First-principles data

| formula | symmetry | case | method | remark | result |
|---|---|---|---|---|---|
| nickel monosilicide (NiSi) | Pnma | interstitial chlorine atom, most stable site, Cl takes a site of Si and pushes that atom out, Cl next to 6 Ni and 3 Si, one Si atom moved from its own site to a site of Ni, host Ni displaced off the lattice sites, Cl taken from HCl with release of H2 | r²SCAN+rVV10 on rescaled r²SCAN geometries | not checked against measurements; the small cell strains the interstitial, raising its energy | dissolution energy neglecting zero-point vibrations 5.54 eV; energy of solution corrected for zero-point vibrations using r2SCAN frequencies 5.52 eV |
| added La atom in a-Ta2O5 | - | charge +3, Fermi level at mid-gap, mean over cells' lowest sites | DD-PBE0 on r²SCAN geometries | not checked against measurements; a learned potential made the glass; the glass settled further in some cells | solution energy relative to a free La atom -11.97 eV |
| an extra Li atom in amorphous ZnSnO3 | - | charge +1, Fermi level at mid-gap, mean over cells' lowest sites | DD-PBE0 on r²SCAN geometries | not checked against measurements; a learned potential made the glass | solution energy relative to a free Li atom -5.26 eV |
| amorphous Si2N2O | - | one Ar atom, at one cell's lowest site, centred 2.65 Å from the nearest atom of the undisturbed glass, closest contact Ar to N 2.79 Å | rev-vdW-DF2 on r²SCAN+rVV10 geometries | not checked against measurements; a learned potential made the glass; bonds of the glass change; counted from a lower form of the glass | solution energy (relative to the free gas, negative if bound) 0.35 eV |
| methylated silica glass (SiCOH) with three Si atoms for every two methyl groups (simulation cell Si27C18O45H54) | - | one Cl2 molecule, at one cell's lowest site, centred 1.96 Å from the nearest atom of the undisturbed glass, closest contact Cl to H 2.74 Å | rev-vdW-DF2 on r²SCAN+rVV10 geometries | not checked against measurements; the glass is a bond-switching model; for the intact gas, which may also react with the glass | solution energy (relative to the free gas, negative if bound) -0.25 eV |
| tantalum(III) nitride (TaN) | P-6m2 | interstitial tungsten atom | optB86b-vdW on r²SCAN geometries | not checked against measurements | W defect formation energy (reference: elemental bulk W) 14.07 eV |
| amorphous SiCN:H with a hydrogen content of 39 at.% (simulation cell Si36N22C28H54) | - | one Xe atom, at one cell's lowest site, centred 2.96 Å from the nearest atom of the undisturbed glass, closest contact Xe to H 3.05 Å | r²SCAN on r²SCAN+rVV10 geometries | not checked against measurements; the glass is a bond-switching model | solution energy (relative to the free gas, negative if bound) -0.04 eV |
| Nb | Im-3m | interstitial N, most stable site, N next to 6 Nb, N taken from N2 gas | r²SCAN+rVV10 on rescaled r²SCAN geometries | the same calculation in r2SCAN missed its lab check on heats of solution | dissolution energy neglecting zero-point vibrations -2.98 eV; energy of solution corrected for zero-point vibrations using r2SCAN frequencies -2.96 eV |
| NiAl | Pm-3m | interstitial F, most stable site, F next to 2 Al and 2 Ni, F taken from HF with release of H2 | r²SCAN+rVV10 on rescaled r²SCAN geometries | not checked against measurements | dissolution energy neglecting zero-point vibrations 2.89 eV; energy of solution corrected for zero-point vibrations using r2SCAN frequencies 2.84 eV |
| densified non-crystalline SiO2 | - | one CH4 molecule, at one cell's lowest site, centred 2.91 Å from the nearest atom of the undisturbed glass, closest contact H to O 2.46 Å | PBE0-D3(BJ) on r²SCAN+rVV10 geometries | not checked against measurements; the glass is a bond-switching model | solution energy (relative to the free gas, negative if bound) -0.13 eV |
| borophosphosilicate glass with three B and two P to 14 Si (modelled as Si28B6P4O75) | - | one Ar atom, at one cell's lowest site, centred 3.1 Å from the nearest atom of the undisturbed glass, closest contact Ar to O 3.19 Å | rev-vdW-DF2 on r²SCAN+rVV10 geometries | not checked against measurements; the glass is a bond-switching model | solution energy (relative to the free gas, negative if bound) -0.20 eV |
| threefold-coordinated (sp²) amorphous BN | - | one H2 molecule, at one cell's lowest site, centred 3.05 Å from the nearest atom of the undisturbed glass, closest contact H to B 2.97 Å | r²SCAN+rVV10 | not checked against measurements; the glass is a bond-switching model; for the intact gas, which may also react with the glass | solution energy (relative to the free gas, negative if bound) -0.16 eV; ZPE correction to E_sol 0.05 eV |
| added Pb atom in a-SiO2 | - | charge +2, Fermi level at mid-gap, mean over cells' lowest sites | r²SCAN+rVV10 on r²SCAN geometries | not checked against measurements; a learned potential made the glass | formation energy in the Pb-rich limit (bulk Pb reference) 1.95 eV; solution energy relative to a free Pb atom -1.15 eV |
| palladium (Pd) | Fm-3m | interstitial sulfur atom, most stable site, S next to 6 Pd, S taken from H2S with release of H2 | PBEsol on rescaled r²SCAN geometries | not checked against measurements; run without spin, though r2SCAN would give the crystal moments | dissolution energy neglecting zero-point vibrations 0.40 eV; energy of solution corrected for zero-point vibrations using r2SCAN frequencies 0.34 eV |
| pentatitanium trisilicide (Ti5Si3) | P6_3/mcm | substitutional aluminum on the titanium site, the lowest of the inequivalent sites | r²SCAN | not checked against measurements | defect formation energy of dissolved Al, chemical potentials fixed by bulk Al and bulk Ti 1.23 eV |
| copper dialuminide (CuAl2) | I4/mcm | substitutional lithium on the copper site, rich limits set by the pure elements or spontaneous vacancies, ignoring other compounds | PBEsol on r²SCAN geometries | not checked against measurements | dissolution energy of Li from bulk Li (Cu-rich) 0.65 eV; dissolution energy of Li from bulk Li (Al-rich) 0.13 eV |